Calculated properties

ordered VS$_{1.5}$Se$_{0.5}$, 2D sheet, biaxially strained in plane by +4% by PBEsol => density of states within about 0.2 eV of the Fermi level 0.528 states/eV per atom, spin polarisation near the Fermi level -54.94 %, largest spin moment on one atom 0.814 μB, energy relative to the unstrained cell 33.73 meV/atom, mean in-plane stress, positive in tension 4.524 N/m
MnTe (P6$_{3}$/mmc), +1% biaxial strain parallel to (0001) by PBEsol (remark: doubtful) => density of states within about 0.2 eV of the Fermi level 0.408 states/eV per atom
ordered Hf$_{0.6}$Ti$_{0.4}$N (C2/m), -1.5% biaxial strain parallel to (100) by PBE => density of states within about 0.2 eV of the Fermi level 0.386 states/eV per atom, energy relative to the unstrained cell 7.454 meV/atom, mean in-plane stress, positive in tension -7.459 GPa
Pt$_{2}$PdNiSi$_{4}$ (Pm), +2.4% biaxial strain parallel to (100) by PBEsol => density of states within about 0.2 eV of the Fermi level 0.333 states/eV per atom
CuSnO$_{2}$ (I4mm) by PBEsol => density of states within about 0.2 eV of the Fermi level 0.547 states/eV per atom, mean Fermi velocity 3.144 10⁵ m/s
Co2PI (P-6m2), on the lattice of Mn2PI by PBE+D2 => density of states within about 0.2 eV of the Fermi level 1.288 states/eV per atom, mean Fermi velocity 1.742 10⁵ m/s, spin polarisation near the Fermi level -60.27 %, largest spin moment on one atom 0.627 μB
TaN (P6$_{3}$mc) by r2SCAN+rVV10 => density of states within about 0.2 eV of the Fermi level 0.186 states/eV per atom, mean Fermi velocity 2.801 10⁵ m/s
Ca$_{2}$SbPS$_{6}$ (Fm-3m) by r²SCAN => density of states within about 0.2 eV of the Fermi level 0.421 states/eV per atom
NbSiC$_{2}$ (R3m), +4.5% shear deformation between [1-100] and [11-20] by PBEsol => density of states within about 0.2 eV of the Fermi level 0.465 states/eV per atom, mean Fermi velocity 3.366 10⁵ m/s
ordered SnS$_{0.5}$Se$_{0.5}$ (P3m1) by WC => density of states within about 0.2 eV of the Fermi level 0.125 states/eV per atom
SrSi$_{2}$ (P-3m1) by revPBE => density of states within about 0.2 eV of the Fermi level 0.202 states/eV per atom, mean Fermi velocity 6.119 10⁵ m/s
ReAsF (P-6m2), under an applied pressure of 1.5 GPa by PBE+D3(BJ) => density of states within about 0.2 eV of the Fermi level 0.658 states/eV per atom